Computed values

Nb2ZrC in P63/mmc, in the TiNb2C lattice by MS2 -> density of states within about 0.2 eV of the Fermi energy 0.841 states/eV per atom
gamma-ZrH by PBEsol -> density of states within about 0.2 eV of the Fermi energy 0.547 states/eV per atom, average Fermi velocity 3.164 10⁵ m/s, direction-averaged ω_p 4.127 eV, ab-plane unscreened plasma frequency 3.463 eV, Drude ħω_p (c-axis component) 5.206 eV, ⟨ρλ⟩ (orientational average) 12.26 10⁻¹⁶ Ω m²
L12 Co3Ta by PBEsol -> density of states within about 0.2 eV of the Fermi energy 0.991 states/eV per atom, average Fermi velocity 2.523 10⁵ m/s, Voigt–Reuss–Hill shear modulus 149.5 GPa, Young's modulus (Voigt–Reuss–Hill average) 379.3 GPa, elastic stiffness c11 413.6 GPa, elastic stiffness c12 203.3 GPa
SnInAg in R3m by r2SCAN+SOC -> density of states within about 0.2 eV of the Fermi energy 0.428 states/eV per atom, average Fermi velocity 10.51 10⁵ m/s
Tl in P63/mmc, at 2 GPa by PBE -> density of states within about 0.2 eV of the Fermi energy 0.422 states/eV per atom, average Fermi velocity 11.27 10⁵ m/s
Sn2Pb in Fm-3m, in the PtSn2 lattice by PBEsol (remark: doubtful) -> density of states within about 0.2 eV of the Fermi energy 0.389 states/eV per atom
Al3Ru2 in I4/mmm by PBEsol -> density of states within about 0.2 eV of the Fermi energy 0.260 states/eV per atom, Voigt–Reuss–Hill shear modulus 113.8 GPa, Young's modulus (Voigt–Reuss–Hill average) 284.8 GPa, elastic stiffness c11 335.4 GPa, elastic stiffness c12 134.9 GPa, elastic stiffness c13 122.5 GPa
AlB2-type ScB2 by PBE+SOC -> density of states within about 0.2 eV of the Fermi energy 0.313 states/eV per atom, average Fermi velocity 5.985 10⁵ m/s
AlCo2Ta in P4/mmm by r²SCAN -> density of states within about 0.2 eV of the Fermi energy 0.618 states/eV per atom, average Fermi velocity 4.242 10⁵ m/s, Voigt–Reuss–Hill shear modulus 105.4 GPa, Young's modulus (Voigt–Reuss–Hill average) 272.4 GPa, elastic stiffness c11 343.2 GPa, elastic stiffness c12 164.2 GPa
Al2Ti in P-3m1 by PBEsol -> density of states within about 0.2 eV of the Fermi energy 0.942 states/eV per atom, average Fermi velocity 3.760 10⁵ m/s
TiN, under uniaxial strain of +3.6% in the [001] direction, other dimensions fixed by r²SCAN -> density of states within about 0.2 eV of the Fermi energy 0.430 states/eV per atom, average Fermi velocity 6.959 10⁵ m/s, direction-averaged ω_p 7.636 eV, ab-plane unscreened plasma frequency 7.745 eV, Drude ħω_p (c-axis component) 7.412 eV, ⟨ρλ⟩ (orientational average) 6.095 10⁻¹⁶ Ω m² [measured: unstrained TiN (Fm-3m): plasma energy = 7 eV]
Sn2CuAg in P-3m1 by PBE -> density of states within about 0.2 eV of the Fermi energy 0.360 states/eV per atom, average Fermi velocity 10.25 10⁵ m/s
B2 RuTi in Pm-3m by PBE -> density of states within about 0.2 eV of the Fermi energy 0.258 states/eV per atom, average Fermi velocity 7.033 10⁵ m/s
AlB2-type TaB2, -1.2% axial strain in the [11-20] direction by PBE -> density of states within about 0.2 eV of the Fermi energy 0.350 states/eV per atom, average Fermi velocity 8.481 10⁵ m/s, energy relative to the unstrained structure 2.315 meV/atom, uniaxial stress σ (positive in tension) -6.215 GPa
AlMoTaTi in P4mm by PBEsol -> density of states within about 0.2 eV of the Fermi energy 0.508 states/eV per atom, Voigt–Reuss–Hill shear modulus 78.85 GPa, Young's modulus (Voigt–Reuss–Hill average) 204.7 GPa, elastic stiffness c11 276.8 GPa, elastic stiffness c12 126.8 GPa, elastic stiffness c13 121.2 GPa
NbAs in P63/mmc by PBE -> density of states within about 0.2 eV of the Fermi energy 0.578 states/eV per atom, average Fermi velocity 2.526 10⁵ m/s